Computed values

r²SCAN predicts that Al migration by the vacancy mechanism in Re [P63/mmc] (on Re's site, paired with a vacancy of Re) (remark: not checked against measurements) has an E<sub>m</sub> (3D) of 1.71 eV, a highest saddle-point energy for solute jumps, relative to the most stable solute–vacancy pair of 1.20 eV and an impurity–vacancy binding energy (positive if attractive) of 0.17 eV. RPBE on r2SCAN geometries gives vacancy-assisted Mn migration in Al<sub>3</sub>Sc (scandium trialuminide) [Pm-3m] (replacing aluminum, with an aluminum-site vacancy as its partner) (remark: not checked against measurements; activation energies built on it missed their lab check) an E<sub>m</sub> (3D) of 1.12 eV and a highest saddle-point energy for solute jumps, relative to the most stable solute–vacancy pair of 1.12 eV. r²SCAN gives diffusion of the B interstitial or interstitialcy along the Σ5 (210)[001] symmetric tilt grain boundary in diamond-cubic Si (charge 0) (remark: not checked against measurements) a migration barrier E<sub>m</sub>, [001] direction of 1.06 eV, a migration barrier E<sub>m</sub>, [1-20] direction of 1.09 eV, a lowest-direction migration energy relative to bulk of 0.79 eV and a migration barrier in the easiest direction minus the bulk's, plus the segregation energy of -0.38 eV. RPBE on r2SCAN geometries gives Ni migration by the interstitial mechanism in TiAlN2 [I41/amd] (an ordered alloy) (remark: not checked against measurements) an activation energy for migration in the [100] direction of 1.18 eV, an E<sub>m</sub> (3D) of 1.26 eV and a highest saddle-point energy along the Ni diffusion path relative to bulk Ni of 6.98 eV.